First-principles data

At the r2SCAN level, TaMnFeCo (space group F-43m) shows a size of the spin moment per tantalum atom with spin-orbit interaction included of 0.34 μB, a size of the spin moment per manganese atom with spin-orbit interaction included of 3.31 μB, a size of the spin moment per iron atom with spin-orbit interaction included of 1.38 μB, a size of the spin moment per cobalt atom with spin-orbit interaction included of 1.21 μB and a total ms (with SOC) of 5.10 μB per formula unit.
According to r2SCAN, Co8Al (space group No. 139) has a plasma frequency ωp of 5.34 eV, a root-mean-square Fermi velocity of 4.65 ×10⁵ m/s, a ρλ of 10.5 ×10⁻¹⁶ Ω m², a smallest principal plasma frequency of 5.03 eV, a maximum Drude plasma frequency of 5.92 eV and a figure of merit ρλ along the optimal transport axis of 7.11 ×10⁻¹⁶ Ω m².